When thermal ALD of CuAl2 on Al-terminated θ-CuAl2(001) from [CuCl]3, then AlCl3, then H2 (doses: 10 Pa for 2 s then 100 Pa for 10 s then 100 Pa for 10 s, with 5 s purges) is calculated with a mean-field microkinetic model on optB88-vdW//rev-vdW-DF2 (worse than guessing on published processes) (remark: this model missed its lab check; growth from the precursor alone may be false; saturation is unsure, as dense layers rebuild the surface; no growth of CuAl2; that may be false, as this functional puts deposition too far uphill), the net Al loading per cycle at T = 100 °C is 0.00 atoms/nm², the net Cu loading per cycle at T = 100 °C is 0.00 atoms/nm², the net Al loading per cycle at T = 200 °C is 0.00 atoms/nm², the net Cu loading per cycle at T = 200 °C is 0.0073 atoms/nm², the net Al loading per cycle at T = 300 °C is 0.00 atoms/nm² and the net Cu loading per cycle at T = 300 °C is 0.029 atoms/nm². We ran rev-vdW-DF2 on cyclo[CH2CH2CH2CH2CH2CH2]* -> cyclo[CH2CH2CH2CH2CH2CH]* + H* on Al-terminated RuAl(100) (remark: not checked against measurements) and found that its reaction energy at infinite separation of the adsorbed species is 0.10 eV. When an extra Ga atom in porous OSG (SiCOH) with CH3:Si = 2:3 (q = 0, average of the lowest-energy sites of the cells) is calculated with r2SCAN meta-GGA (remark: not checked against measurements; the glass is a bond-switching model), the heat of solution relative to bulk Ga is 2.46 eV and the formation energy with μ_Ga set to the energy of an isolated Ga atom is -0.38 eV. When the Ge + Sr system (two neutral atoms in free space) (b = 0 trajectory on the lowest electronic state found, as a function of relative translational energy) is calculated with scalar-relativistic CCSD(T) (remark: not checked against measurements), the r_min(E = 1000 eV) is 0.614 angstrom and the r_min(E = 3000 eV) is 0.4299 angstrom. We ran scalar-relativistic r2SCAN on the Ca + V system (two neutral atoms in free space) (lowest electronic state identified) and found that its HOMO energy at 1.1 Å is -3.27 eV, its HOMO energy at 1.2 Å is -2.80 eV, its HOMO energy at 1.3 Å is -2.45 eV, its HOMO energy at 1.4 Å is -2.23 eV, its HOMO energy at 1.5 Å is -2.88 eV and its HOMO energy at 1.6 Å is -3.06 eV. When gaseous AsI3 (name: arsenic triiodide) is calculated with r2SCAN-D4//ωB97X-D3(BJ) (remark: not checked against measurements; probably a little low, as the bonds to iodine come out too short), the vertical EA is 1.36 eV and the anion VDE is 3.19 eV. We ran RPBE//rev-vdW-DF2 on the reaction 3/2 Mo3Si(s) + MoF6(g) → 11/2 Mo(s) + 3/2 SiF4(g) (remark: this method missed its lab check, putting depositions too far uphill) and found that its electronic energy of reaction is -3.94 eV, its reaction free energy at 200 °C with each gas at 1 bar is -4.26 eV, its reaction free energy at 300 °C with each gas at 1 bar is -4.34 eV and its reaction free energy at 400 °C with each gas at 1 bar is -4.40 eV. When AlMe3 adsorbed on bare monoclinic HfO2(-111) (molecular adsorbate, areal density 0.76 nm⁻²) is calculated with ωB97M-V//r2SCAN+rVV10 (remark: not checked against measurements), the Ead with ½ E(Al2Me6) as the gas-phase reference is -1.93 eV. When (0001)-oriented wurtzite Al0.67Sc0.33N between shorted (111)-oriented aluminum electrodes (8 cation planes thick, ordered alloy with zigzag chains of the rarer cation, fcc Al strained to fit the film, abrupt single-domain model, with 1/3 H added for each outermost cation at its top interface, polarized toward the top interface) is calculated with PBEsol with a finer k-mesh on r2SCAN+rVV10 geometries (remark: not checked against measurements; an electrode reconstructed; an electrode reconstructed in the reference capacitor; includes any change in the interface's reconstruction), the energy change from the stoichiometric interface (relative to H2 at 0 K, uncorrected) is 0.05 eV per H added. We ran r2SCAN meta-GGA on the Mo-rich antiphase boundary on (0 0 1) with displacement vector 1/3[0 0 -1] in C11b MoSi2 and found that its largest interstitial void radius (void center to nearest nucleus) is 1.81 angstrom. We ran scalar-relativistic r2SCAN on a free pair of neutral tellurium atoms (lowest electronic state found, interaction energy divided by the bare nuclear Coulomb repulsion) (remark: not checked against measurements) and found that its screening function of the repulsive pair potential at 0.35 Å is 0.0879, its screening function of the repulsive pair potential at 0.4 Å is 0.0705, its screening function of the repulsive pair potential at 0.45 Å is 0.0573, its screening function of the repulsive pair potential at 0.5 Å is 0.0471, its screening function of the repulsive pair potential at 0.6 Å is 0.0319 and its screening function of the repulsive pair potential at 0.7 Å is 0.0220. We ran r2SCAN-D4//ωB97X-D3(BJ) on the gas-phase dissociative ionization e⁻ + HfCl3(OtBu) → HfCl3⁺ + OtBu + 2 e⁻ (remark: not checked against measurements) and found that its thermodynamic threshold (T = 0 K) is 13.14 eV.